With r2SCAN, we obtain for TiMn3Ir2Al2 [P-4m2] a Bader partial charge averaged over Ti sites of 1.41 e, a Bader partial charge averaged over Mn sites of 0.32 e, a Bader partial charge averaged over Ir sites of -2.90 e and a Bader partial charge averaged over Al sites of 1.72 e.
Calculations on La2Zn2In [Cmmm] with r2SCAN yield an average Bader volume per La atom of 25.1 Å3, an average Bader volume per Zn atom of 22.6 Å3 and an average Bader volume per In atom of 34.0 Å3.